DFT results

Crystal; Symmetry; Functional; Result
AlBeLa₃S₇; P6₃; DFT (r2SCAN); bulk modulus 58 GPa
Y6Pt2Zn; Immm; DFT (r2SCAN); "ratio of absorption cross-section to particle volume for a small sphere suspended in water at wavelengths of 400 to 700 nm 22 μm²/μm³; ratio of absorption cross-section to particle volume for a small sphere suspended in water at wavelengths of 700 to 1350 nm 5.5 μm²/μm³"
NbVNi; Amm2; DFT (r2SCAN); "bandwidth of hyperbolic dispersion 0.00 eV; ⟨ε_2^inter⟩ (800–2500 nm) 66"
Zn₂SeS; P4̄m2; DFT (r2SCAN); "density-of-states mass of conduction electrons 0.17 m_e; CB effective density of states at room temperature 1.7e+18 per cm³; ΔE to next CB 1.28 eV; hole eff. mass 0.66 m_e; valence band DOS mass 1.5 m_e; effective DOS N_v (T = 300 K) 4.7e+19 per cm³"